Calculated properties

compound, system, method, remark, result
Sn-doped rutile TiO2 (1 Sn replacing Ti in 8 formula units), "(001) film at +2% biaxial strain, space group P-1, the ideal rutile cell's axes a ≤ b, single domain at 0 K and fixed strain", LDA, the same calculation in r2SCAN+rVV10 missed its lab check; a very soft mode makes the permittivity uncertain normal to the film; functionals disagree on whether it's polar; undoped rutile TiO2 comes out much too soft, mean zero-frequency dielectric permittivity ε(0) 486; static dielectric constant εs normal to the film plane 211; total (electronic + ionic) dielectric constant along a 530; zero-frequency dielectric constant for E ∥ b 720; c-axis static κ 211
tetragonal (P42/nmc) Hf0.5Zr0.5O2 with Sr on 6.25% of the cation sites and compensating vacancies on 3.12% of the O sites, "clamped to the polar phase's (111) plane at -2% biaxial strain, in its own lowest orientation, one quasi-random Hf15Zr15Sr2O62 cell", r2SCAN, "the same calculation in r2SCAN+rVV10 missed its lab check; the tetragonal cell is distorted, and is tetragonal only on average", "direction-averaged clamped-strain static permittivity 27.4; static ε^S33 in the film frame, fourfold axis at ~55° to the film normal 28.1; minimum principal static dielectric constant (clamped, constant strain) 25.3; intermediate principal static dielectric constant at constant strain 27.4; highest principal component of the static clamped-strain permittivity 29.5"
"P21/c ZrO2 co-doped with 12.5% Gd and 6.25% Si on the cation sublattice, charge-compensated by vacancies on 3.12% of O sites", "stress-free, one quasi-random Zr26Gd4Si2O62 cell", r2SCAN, -, "direction-averaged clamped-strain static permittivity 19.9; minimum principal static dielectric constant (clamped, constant strain) 17.6; intermediate principal static dielectric constant at constant strain 19.6; highest principal component of the static clamped-strain permittivity 22.3"
polar orthorhombic (Pca21) Hf0.5Zr0.5O2 with Sr on 3.12% of the cation sites and compensating vacancies on 1.56% of the O sites, "(111) film at -1% biaxial strain, one quasi-random Zr16Hf15SrO63 cell", r2SCAN+rVV10, not checked against measurements, "direction-averaged clamped-strain static permittivity 22.5; κ along the surface normal of the film (static, fixed strain) 23.4; ε∞ (mean) 4.85; κ along the long axis a (static, fixed strain) 19.7; strain-clamped static dielectric constant εbb 23.5; low-frequency dielectric constant along [001], the polar axis, at constant strain 24.3"
"P21/c ZrO2 with 6.25% of the cations replaced by Y, charge-balanced by O vacancies at 1.56% site concentration", "clamped to the polar phase's (111) plane at +3% biaxial strain, in its own lowest orientation, one quasi-random Zr30Y2O63 cell", PBEsol, not checked against measurements, "direction-averaged clamped-strain static permittivity 21.8; static ε^S33 in the film frame, long axis at ~55° and twofold axis at ~55° to the film normal, normal within the obtuse monoclinic angle 21.7; ε∞ (mean) 5.33; minimum principal static dielectric constant (clamped, constant strain) 18.1; intermediate principal static dielectric constant at constant strain 23.0; highest principal component of the static clamped-strain permittivity 24.3"
polar orthorhombic (Pca21) HfO2 with Y on 6.25% of the cation sites and compensating vacancies on 1.56% of the O sites, "(001) film at +3% biaxial strain, one quasi-random Hf30Y2O63 cell", LDA, not checked against measurements, "direction-averaged clamped-strain static permittivity 24.7; κ along the surface normal of the film (static, fixed strain) 24.6; ε∞ (mean) 5.07; κ along the long axis a (static, fixed strain) 21.0; strain-clamped static dielectric constant εbb 28.3; low-frequency dielectric constant along [001], the polar axis, at constant strain 24.6"
polar orthorhombic (Pca21) HfO2 with N on 3.12% of the anion sites and compensating vacancies on 1.56% of the O sites, "stress-free, Hf32O61N2 cell", r2SCAN+rVV10, -, "direction-averaged clamped-strain static permittivity 20.8; κ along the long axis a (static, fixed strain) 18.8; strain-clamped static dielectric constant εbb 21.9; low-frequency dielectric constant along [001], the polar axis, at constant strain 21.6"
polar Pca2₁ phase of ZrO2 with 6.25 cat.% Ge, "(111) film at 0% biaxial strain, one quasi-random Zr30Ge2O64 cell", LDA, not checked against measurements, "direction-averaged clamped-strain static permittivity 25.5; κ along the surface normal of the film (static, fixed strain) 26.5; ε∞ (mean) 5.44; κ along the long axis a (static, fixed strain) 20.5; strain-clamped static dielectric constant εbb 27.5; low-frequency dielectric constant along [001], the polar axis, at constant strain 28.6"